Q: What does r2SCAN+SOC give for neutral Ta$_\text{Hf}$ in triclinic Hf$_{2}$Ta$_{3}$NbC$_{6}$ (P-1) (24-atom cell)?
A: The electronic DOS in a window of about ±0.4 eV centered on the Fermi energy is 0.287 states/eV per atom.

Task: estimate the r²SCAN result for neutral N$_\text{i}$ in rhombohedral Hf$_{2}$Ti$_{2}$CN$_{3}$ (R3m) (32-atom cell).
Answer: electronic DOS in a window of about ±0.4 eV centered on the Fermi energy 0.313 states/eV per atom

Q: What does r²SCAN give for Yb9Si14Ge (R3) (remark: doubtful)?
A: The electronic DOS in a window of about ±0.4 eV centered on the Fermi energy is 4.055 states/eV per atom.

Task: estimate the HSE12s result for P$_\text{O}$ (next to 2 Cu) in orthorhombic Ca$_{2}$CuO$_{3}$ (dicalcium cuprate) (Immm) (1 in 15).
Answer: electronic DOS in a window of about ±0.4 eV centered on the Fermi energy 0.016 states/eV per atom

Q: What does r2SCAN+rVV10 give for Ni substituting for Sn in α-Sn (Fd-3m) (1 in 32)?
A: The electronic DOS in a window of about ±0.4 eV centered on the Fermi energy is 0.261 states/eV per atom.

Q: What does BEEF-vdW give for orthorhombic NbCu$_{2}$ (Immm)?
A: The electronic DOS in a window of about ±0.4 eV centered on the Fermi energy is 0.590 states/eV per atom.

Task: estimate the OFR2 result for tetragonal BaPd$_{2}$P$_{4}$ (I4/mmm).
Answer: electronic DOS in a window of about ±0.4 eV centered on the Fermi energy 0.296 states/eV per atom

Q: What does HSE06 give for monoclinic Mo$_{2}$AsP$_{2}$ (Cm)?
A: The electronic DOS in a window of about ±0.4 eV centered on the Fermi energy is 0.186 states/eV per atom.